Computed values

Formula  Space group  Case  Theory  Remark  IP [eV]  experiment
(001)-oriented tetragonal InAs surface  P4₂/mnm  4.3 Å film  DFT (r2SCAN)  -  5.6  InAs (F-43m): ionisation energy 5.3 eV (photoemission threshold)
(001)-oriented tetragonal GaP surface  P4₂/mnm  3.8 Å film  DFT (PBEsol)  -  5.9  GaP (F-43m): ionisation energy 6.01 eV
LaCuS2  P3m1  (11-20) surface, 6.1 Å film  TASK  -  3.8  -
HfSi2C3  Imm2  (100) surface, 4.8 Å film  hybrid DFT (HSE06)  -  4.6  -
GaAl3As3Sb  P3m1  (11-20) surface, 4.1 Å film  DFT (PBEsol)  -  5.6  -
(101̄0)-oriented trigonal UBi₂O₆ surface  P3̄m1  10.0 Å film  DFT (PBEsol)  -  6.1  -
(101̄0)-oriented rhombohedral KN₃ surface  R3̄m  10.7 Å film  mBEEF  -  4.2  -
Ga6SbAs5  P31m  (10-10) surface, 12.1 Å film  HSE06@PBE  -  5.2  -
(112̄0)-oriented trigonal InAl₃As₄ surface  P3m1  10.2 Å film  DFT (PBEsol)  -  5.3  -
(100)-oriented tetragonal Rb₃AuI₂ surface  I4/mmm  5.1 Å film  DFT (r2SCAN)  -  5.2  -
hexagonal BiSeBr  P6₃mc  nanosheet, 4 layers  r2SCAN-L  doubtful  6.6  -
(110)-oriented tetragonal GaNbO₄ surface  I4₁md  7.0 Å film  DFT (r2SCAN)  -  8.1  -
Li2CaAg2As2  R-3m  (10-11) surface, 11.2 Å film  DFT (r2SCAN)  -  3.6  -
triclinic NbOBr₂  P1̄  nanosheet, 2 layers  r2SCAN+D3(BJ)  -  5.9  -
(010)-oriented CuMoO₄-III surface  -  9.7 Å film  DFT (r2SCAN)  not the ground state  6.7  -
Hf3TiS4Se4  Pm  sheet, 2 layers  rVV10  -  5.8  -
K2Na2ThO4  C2/m  (001) surface, 21.3 Å film  DFT (r2SCAN)  -  2.8  -
(100)-oriented tetragonal NaAg₂AsO₄ surface  I4̄2m  12.3 Å film  hybrid DFT (HSE06)  -  6.7  -
(101̄1)-oriented hexagonal SrAs₂O₆ surface  P6₃/mcm  7.9 Å film  r2SCAN+D3(BJ)  -  7.3  -
bowieite (Rh₂S₃)  -  (010) slab, 11.9 Å film  HISS  -  6.4  -
(100)-oriented tetragonal MgSeO₄ surface  I4̄  10.8 Å film  DFT (LDA)  -  8.7  -
InAl3P2As2  R3m  (11-20) surface, 10.0 Å film  rev-vdW-DF2  -  5.4  -
(112̄0)-oriented trigonal Cd₃ZnS₂Te₂ surface  P3m1  8.5 Å film  N12-SX  -  5.9  -
(010)-oriented orthorhombic SrSnS₂ surface  Pmn2₁  11.8 Å film  WC  -  2.6  -